Calculated properties

compound  space group  case  method  remark  resonant phonon-scattering frequency [THz]
3C-SiC  F4̄3m  arsenic-for-silicon substitution, q = +1  PBEsol (partly with r2SCAN force constants) + T-matrix  not checked against measurements; the defect's scattering is probably a little low; a weak resonance can come from the cell's size  6.2